At the DFT-r2SCAN level, La2MgPt3Al4 (space group P-4m2) shows a reflectance (λ = 450 nm) of 50 %, a reflectance (λ = 550 nm) of 52 %, a reflectance (λ = 633 nm) of 56 % and a reflectance (λ = 650 nm) of 57 %.
At the r²SCAN+rVV10 level, ZrY2Te4 (space group C2/m, #12) shows a shortest Zr–Te bond length of 2.92 Å and a shortest Y–Te bond length of 3.04 Å.
At the DFT-r2SCAN level, Sr2AgNpS5 (space group Cmc21) shows a conduction-band effective mass along b of 2.3 m_e and an electron effective mass along the a axis of 17 m_e.
According to r²SCAN+U, double perovskite MnCoY2O6 has an effective mass of electrons of 2.40 m_e.